Calculated properties

Ni2Cu (P-3m1), (11-20) surface, 5.0 Å film
functional: DFT-LDA
DOS within ~0.2 eV of EF: 1.838 states/eV per atom
electron spin polarization in an energy window around EF: -79.54 %
largest local magnetic moment (spin contribution): 0.635 μB

Co2Ni2Cu (R-3m)
functional: r²SCAN+rVV10
DOS within ~0.2 eV of EF: 0.895 states/eV per atom
electron spin polarization in an energy window around EF: -70.11 %
largest local magnetic moment (spin contribution): 1.949 μB

Mg2PtAg(110) slab (P4/mmm), 8.8 Å thick film
functional: DFT (PBE)
remark: doubtful
DOS within ~0.2 eV of EF: 0.307 states/eV per atom

HfVSi (P4/nmm)
functional: r2SCAN meta-GGA
DOS within ~0.2 eV of EF: 0.405 states/eV per atom

Zn2Sn2Se3Te3 (Cm), two-dimensional structure, 2 monolayers
functional: PBE+D3(BJ)
DOS within ~0.2 eV of EF: 0.346 states/eV per atom

hafnium (Hf), (11-20)-oriented film, around 10 angstroms thick, outermost hafnium swapped out for niobium
functional: DFT (PBEsol)
DOS within ~0.2 eV of EF: 1.762 states/eV per atom

ZrTa2C3(100) slab (P2_1/m), 11.1 Å thick film
functional: r²SCAN+D3(BJ)-ATM
DOS within ~0.2 eV of EF: 0.297 states/eV per atom

rock-salt indium nitride(001) slab, 4.7 Å thick film
functional: r2SCAN meta-GGA
DOS within ~0.2 eV of EF: 0.118 states/eV per atom